Formula, Symmetry, System, experiment, Method, Remark, Result
AlTi, "P4/mmm, #123", "one C atom captured by the Ti monovacancy, C coordinated by 2 Al and 3 Ti, vacancy formation energy included, C from CH4 releasing H2, removed Ti referenced to elemental Ti", -, RPBE on rescaled r2SCAN geometries, "not checked against measurements; run without spin, though r2SCAN would give the crystal moments; a site further from the vacancy may bind it more", solution energy E_sol excluding zero-point energy 2.97 eV; energy of dissolution (r2SCAN ZPVE included) 2.43 eV
non-crystalline Si3N4 with 4.3 surface NH2 and 4.3 surface NH per square nanometer, -, "reaction C6H5S* + H* → PhSH at a full inhibitor layer of benzenethiol (bound by PhSH + NH2* → C6H5S* + NH3; 3.4 per nm²), lateral cell area: 1.16 nm²", -, transition-state theory on optB88-vdW//r2SCAN+rVV10, r2SCAN+rVV10 missed its lab check on layers' densities and losses; its edge-sharing tetrahedra may be unusually reactive; one patch of a glass that a learned potential made; the slab has a lower form; with estimated vibrations, Arrhenius activation energy for product desorption into the gas phase at 250 °C 0.90 eV; log10[k_des(product) (s⁻¹)] at 250 °C 8.1
amorphous oxide with a metal composition of In:Ga:Zn = 5:1:6, -, "O atom (neighbours Zn at 2.05 Å (which has 4 O), In at 2.30 Å (5 O), In at 2.33 Å (5 O); H at 0.972 Å; 0.97 Å from the defect) at an O vacancy holding two H (charge +1; as one H on metal and a hydroxyl; the missing O was bonded to 2 In and 1 Ga; nearest metals Ga at 1.9 Å, In at 2.4 Å, In at 2.5 Å, Zn at 3.2 Å and Zn at 3.7 Å)", -, r2SCAN, a learned potential made the glass; this form is never the stable one in HSE06, s-projected atomic spin population (PAW sphere) 0.004 electrons; α minus β p-electron population in the atom's PAW sphere 0.039 electrons
reaction SiH2SiH2* → 2 SiH2* on Si/Ti-terminated C54-TiSi2(131) (axes a < b < c), -, -, -, optB88-vdW//rev-vdW-DF2, not checked against measurements, reaction energy with each species adsorbed separately -0.88 eV
regular As-As bond with added F near the interface of Al2O3 on As-terminated In0.5Ga0.5As(001), -, "top interface Al2O3/In0.5Ga0.5As(001) with As termination, no. 1, 1.2 Å on the In0.5Ga0.5As side", -, HSE06, one site in one model; the passivant doesn't stay bonded at the defect; includes a wider rearrangement of the stack; not checked against measurements, "defect passivation energy with a reservoir of F2 molecules and a mid-gap Fermi level in In0.5Ga0.5As (negative for an exothermic reaction) -4.34 eV; passivation reaction energy (negative if exothermic) from HF, releasing 1/2 H2 (Fermi level at mid-gap of In0.5Ga0.5As) -1.43 eV"
amorphous oxide with a metal composition of In:Ga:Zn = 1:3:2, -, "Zn atom (bonded to 4 O; 3.62 Å from the defect) at an O vacancy holding one H (charge +1; as H on metal; the missing O was bonded to 1 Ga and 3 Zn; nearest metals Ga at 1.7 Å, Zn at 2.1 Å, Zn at 2.1 Å, Zn at 2.3 Å and Ga at 3.0 Å)", -, LAK on r2SCAN geometries, such values missed their lab check; a learned potential made the glass, QCC C_Q for Zn-67 -20.0 MHz
"surface reaction SiBr3N(CH3)2_ads → N(CH3)2_ads + SiBr3_ads on tetragonal MoSi2(112), Si termination", -, -, -, RPBE//rev-vdW-DF2, "only an estimate, as no saddle converged", E_TS relative to the gas-phase reactant 1.21 eV
L12 Rh3V, -, -, a = 3.795 Å (L1_2), RPBE, -, unit cell dimension a 3.825 Å